First-principles data

LuAcTe3 [Cmcm] was studied in DFT (PBEsol), where its bulk modulus equals 51 GPa. Within DFT (PBEsol), Mg2CdPt3Zn2 [Immm] is found to have a bulk modulus of 137 GPa. Within DFT (PBEsol), ordered TaAs0.75P1.25 [P1] is found to have a bulk modulus of 164 GPa. Within DFT (PBEsol), Zn2Ti3Ge [P4/mmm] is found to have a bulk modulus of 125 GPa. Within DFT (PBEsol), B4P2AsSb [P3m1] is found to have a bulk modulus of 141 GPa. SnLi2STe2 [P3m1] was studied in PET-OMAD-S (machine-learned potential), where its bulk modulus equals 38 GPa. Within HSE06 hybrid DFT, Sc3CoAl3Ge2 [P-62m] is found to have a bulk modulus of 110 GPa. Al2Ga2P3Sb [R3m] was studied in DFT (PBEsol), where its bulk modulus equals 72 GPa. TiIrCo4 [F-43m] was studied in MACE-MPA-0 (machine-learned potential), where its bulk modulus equals 209 GPa. TiZr2Al [P4/mmm] was studied in PET-MAD-S 1.6 (machine-learned potential), where its bulk modulus equals 93 GPa. Hf4AlAsN2 [P-6m2] was studied in DFT (PBEsol), where its bulk modulus equals 172 GPa. Zn2Cd2MgTe5 [Imm2] was studied in PET-OMat-S (machine-learned potential), where its bulk modulus equals 37 GPa.